DFT results

According to DFT-r2SCAN, Sm2Co5B4 (Fmmm, #69) has a formation enthalpy of -0.4 eV per atom.
According to r²SCAN+rVV10, Bi4InSe7 (C2/m) has a formation enthalpy of -0.4 eV per atom.
According to DFT-HSE06, high-temperature clinoenstatite (MgSiO3) (C2/c, #15) has a formation enthalpy of -2.9 eV per atom. Experiment gives MgSiO3 (α1) a formation enthalpy of -1548.9 kJ/mol (298 K).
According to DFT-r2SCAN, HgNi2Se3 (P-3m1, #164) has a formation enthalpy of -0.3 eV per atom.
At the r²SCAN+rVV10 level, MoSi8As7S8 (P1) shows a formation enthalpy of -0.3 eV per atom.
At the DFT-r2SCAN level, SbSiTe3 (R-3, #148) shows a formation enthalpy of -0.1 eV per atom.
According to r²SCAN+rVV10, Sr2BiH (P4/nmm, #129) has a formation enthalpy of -1.0 eV per atom.
According to DFT-HSE06, Pb8CrTi7O24 (Pm-3m, #221) has a formation enthalpy of -2.2 eV per atom.
At the r²SCAN+rVV10 level, SiS (Pnma) (no spin) shows a formation enthalpy of -0.1 eV per atom.
According to r²SCANh, La24Ga7SbO48 (Cm, #8) has a formation enthalpy of -3.3 eV per atom.
At the r²SCAN+rVV10 level, Cs8Cu16V7WSe32 (P1, #1) shows a formation enthalpy of -0.8 eV per atom.
At the HSE06+D3 level, Ag2Ga2TeSe3 (C2, #5) shows a formation enthalpy of -0.5 eV per atom.